Computed values

- Pb4Zr2HfSnO12 (I4mm): RPBE (remark: doubtful: it includes the strain energy of another functional's geometry) Pb2ZrSnO6–Pb2ZrHfO6 mixing energy (P4mm endmembers as reference) -4.439 meV/atom